Simulation summary

DFT (PBEsol) run on AgAu3Hg4S4 in P-1, +1.5% biaxial strain in the (100) plane finished: strain-induced change in total energy = 1.544 meV per atom, average in-plane stress (σxx + σyy)/2 (tensile > 0) = 0.704 GPa
DFT (PBEsol) run on RhSn2 in Cmce, -2% uniaxial strain along [100] finished: strain-induced change in total energy = 3.596 meV per atom, axial stress under uniaxial loading (tensile positive) = -2.862 GPa
DFT (r2SCAN) run on perovskite-type Mn4C in Pm-3m, +3.6% uniaxial strain along [001] (remark: doubtful) finished: strain-induced change in total energy = 1.040 meV per atom, axial stress under uniaxial loading (tensile positive) = 1.144 GPa
r²SCAN+D3(BJ) run on Na2H11PO8 in Pmn2_1, +3% uniaxial strain along [100], other dimensions held finished: strain-induced change in total energy = 1.375 meV per atom, axial stress under uniaxial loading (tensile positive) = 1.552 GPa
PET-MAD-S 1.6 (machine-learned potential) run on TiNb3CN3 in R3m, -1.5% biaxial strain in the (10-10) plane finished: strain-induced change in total energy = 5.715 meV per atom, average in-plane stress (σxx + σyy)/2 (tensile > 0) = -5.887 GPa
DFT (r2SCAN) run on orthorhombic tridymite (SiO2) in C222_1, +5.4% shear strain between [001] and [100] finished: strain-induced change in total energy = 3.844 meV per atom, stress in shear = 1.458 GPa
PET-MAD-S 1.6 (machine-learned potential) run on In2CO in R-3m, -0.8% biaxial strain in the (0001) plane finished: strain-induced change in total energy = 1.609 meV per atom, average in-plane stress (σxx + σyy)/2 (tensile > 0) = -2.157 GPa
PET-OMat-S (machine-learned potential) run on H4MnAs3NS6 in R3, +1.5% biaxial strain in the (0001) plane finished: strain-induced change in total energy = 1.452 meV per atom, average in-plane stress (σxx + σyy)/2 (tensile > 0) = 0.779 GPa
PET-MAD-S 1.6+D3(BJ) (machine-learned potential) run on Cd5Hg2STe6 in Cm, -1.2% biaxial strain in the (001) plane finished: strain-induced change in total energy = 1.381 meV per atom, average in-plane stress (σxx + σyy)/2 (tensile > 0) = -0.566 GPa
MACE-MPA-0 (machine-learned potential) run on Ag4Sn in C2/m, +3.6% biaxial strain in the (100) plane (remark: doubtful) finished: strain-induced change in total energy = 6.714 meV per atom, average in-plane stress (σxx + σyy)/2 (tensile > 0) = 1.347 GPa
PET-OMat-S (machine-learned potential) run on Ag2CoSiTe4 in I-42m, +0.8% biaxial strain in the (001) plane finished: strain-induced change in total energy = 0.484 meV per atom, average in-plane stress (σxx + σyy)/2 (tensile > 0) = 0.331 GPa
PET-OMAD-S (machine-learned potential) run on Cs2NaZnF6 in Fm-3m, +1% biaxial strain in the (111) plane finished: strain-induced change in total energy = 0.674 meV per atom, average in-plane stress (σxx + σyy)/2 (tensile > 0) = 0.683 GPa
DFT (PBEsol) run on NaRhF6 in R-3, +1% biaxial strain in the (0001) plane, other dimensions held (remark: doubtful: the cell may not be fully relaxed) finished: strain-induced change in total energy = -0.349 meV per atom
DFT (LDA) run on plattnerite (PbO2), +0.5% biaxial strain in the (110) plane finished: strain-induced change in total energy = 0.656 meV per atom, average in-plane stress (σxx + σyy)/2 (tensile > 0) = 1.912 GPa
DFT (PBEsol) run on Cu2HgSnTe4 in I-42m, +3% biaxial strain in the (100) plane finished: strain-induced change in total energy = 8.561 meV per atom, average in-plane stress (σxx + σyy)/2 (tensile > 0) = 1.529 GPa
MACE-MPA-0+D3(BJ) (machine-learned potential) run on rock-salt YN in Fm-3m, -1.5% biaxial strain in the (111) plane finished: strain-induced change in total energy = 7.950 meV per atom, average in-plane stress (σxx + σyy)/2 (tensile > 0) = -6.024 GPa
PET-OMat-S (machine-learned potential) run on Ca2LaInS4 in P2/m, -1.2% biaxial strain in the (001) plane finished: strain-induced change in total energy = 1.786 meV per atom, average in-plane stress (σxx + σyy)/2 (tensile > 0) = -0.912 GPa
r²SCAN+D3(BJ) run on Hf3PtS2Se6 in P2/m, +0.5% uniaxial strain along [010] finished: strain-induced change in total energy = 0.229 meV per atom, axial stress under uniaxial loading (tensile positive) = 0.684 GPa
r²SCAN+D3(BJ) run on ramsdellite-type TiO2, +2.4% uniaxial strain along [001] finished: strain-induced change in total energy = 1.602 meV per atom, axial stress under uniaxial loading (tensile positive) = 1.930 GPa
SevenNet-l3i5 (machine-learned potential) run on Ba4Zn2PNAs2 in Pm, -1% biaxial strain in the (001) plane finished: strain-induced change in total energy = 0.909 meV per atom, average in-plane stress (σxx + σyy)/2 (tensile > 0) = -0.479 GPa
PET-OMat-S (machine-learned potential) run on Ti3Ni4Ge4 in Immm, +1% biaxial strain in the (001) plane finished: strain-induced change in total energy = 2.323 meV per atom, average in-plane stress (σxx + σyy)/2 (tensile > 0) = 2.636 GPa
PET-MAD-S 1.6 (machine-learned potential) run on Ga4In3P5As2 in R3m, +1.5% biaxial strain in the (0001) plane finished: strain-induced change in total energy = 4.640 meV per atom, average in-plane stress (σxx + σyy)/2 (tensile > 0) = 2.085 GPa
PET-OMat-S (machine-learned potential) run on ordered Ge0.5Si3.5C in Imm2, +2.25% shear strain between [010] and [001] finished: strain-induced change in total energy = 2.377 meV per atom, stress in shear = 2.157 GPa
MACE-MPA-0 (machine-learned potential) run on MoIr3 in P63/mmc, -1.5% biaxial strain in the (0001) plane finished: strain-induced change in total energy = 17.63 meV per atom, average in-plane stress (σxx + σyy)/2 (tensile > 0) = -13.52 GPa